First-principles data

Al1 Ga1 Hf1(100) slab (P4/nmm, tetragonal), 9.6 Å thin film by r2SCAN+SOC (remark: doubtful: it includes the strain energy of another functional's geometry) -> E$_{surf}$ 1.78 J m⁻²
In2AlAsSb2 (I-4m2), (100) surface, 4.4 Å film by MS-B86bl (remark: doubtful: it includes the strain energy of another functional's geometry) -> E$_{surf}$ 0.36 J m⁻²
CrWN2 (R3m), (11-20) surface, 7.1 Å film by vdW-DF-cx (remark: not the ground state; doubtful: it includes the strain energy of another functional's geometry) -> E$_{surf}$ 2.75 J m⁻²
ordered W$_{1.5}$Mo$_{0.5}$Cr(101) slab (P4/mmm, tetragonal), 5.8 Å thin film by r2SCAN meta-GGA -> E$_{surf}$ 3.46 J m⁻²
In5 N2 P3(010) slab (Cm, monoclinic), 7.8 Å thin film by DFT (PBEsol) -> E$_{surf}$ 0.72 J m⁻²
Au1 Cs1 Te1(001) slab (Pmma, orthorhombic), 21.8 Å thin film by PET-OMat-S (machine-learned potential) -> E$_{surf}$ 0.05 J m⁻²
scandium sesquitelluride(010) slab (P2$_{1}$/m, monoclinic), 6.1 Å thin film by HSE06 hybrid DFT -> E$_{surf}$ 0.63 J m⁻²
Nb5 Pt1 Ru6(001) slab (Immm, orthorhombic), 12.7 Å thin film by PET-OMAD-S (machine-learned potential) -> E$_{surf}$ 2.62 J m⁻²